Simulation summary

compound & symmetry & case & functional & remark & result \\
\hline
diamond cubic Si & Fd-3m & interstitial vanadium (V, which isn't a vacancy), charge 0, spin 5/2, about Td symmetry, nucleus: Si with 4 Si at 2.35 to 2.40 Å and 1 V at 2.72 Å, 2.72 Å from the atom with the most spin, mean of 6 alike & PBEsol on HSE06 geometries & the ground state is unsure & net spin on the atom (in its Voronoi cell) 0.100 electrons \\
a random fcc Ag0.917Zn0.083 alloy & - & - & r2SCAN & - & lattice constant a 4.084 Å; mean Ag-Ag bond length 2.894 Å; mean Ag-Zn bond length 2.857 Å; mean Zn-Zn bond length 2.889 Å \\
the gas-phase ion-pair formation e⁻ + SbF4 → SbF3⁺ + F⁻ + e⁻ & - & - & r2SCAN-D4//ωB97X-D3(BJ) & not checked against measurements & thermochemical threshold energy at 0 K 10.40 eV \\
a parallel bilayer of BN with its upper layer shifted 1/6 of the cell's long diagonal from Ab Ab stacking & - & under a vertical pressure of 4 GPa, sites lettered from the bottom, anions in capitals, Ab Bc is at 1/3 & r2SCAN+rVV10 & not checked against measurements & energy (enthalpy) relative to Ab Bc stacking 33.14 meV per unit cell; interlayer spacing between the facing atomic planes 3.173 Å; electrostatic potential step (vacuum above minus below) 55.1 mV \\
gas-phase ion-pair formation e⁻ + SiF(OMe) → SiF⁺ + OCH3⁻ + e⁻ & - & - & CCSD(T)//ωB97X-D3(BJ) & not checked against measurements & thermochemical threshold energy at 0 K 10.84 eV \\
intermetallic AuGa & Pnma & r2SCAN-optimized geometry with lattice parameters b < a < c & LAK & - & ballistic conductance per area (across the (111) plane) 0.569 ×10¹⁵ S/m² \\
InGaZnO4 in a low-density amorphous state at 5.24 g/cm³ & - & In atom (bonded to 5 O at 2.09 to 2.25 Å), pristine structure from quench run 2 & r2SCAN & such values missed their lab check, which had only other elements; a learned potential made the glass & quadrupole coupling C_Q of ¹¹⁵In 242 MHz; field-gradient asymmetry η 0.33 \\
single Cu adatom at an A-type step on Cu(111) with Bi in every other edge site & - & - & PBEsol & the adatom is metastable, as it's lower once it enters or rearranges the surface; the added element's arrangement is assumed & energy at the step's foot relative to the terrace -0.509 eV \\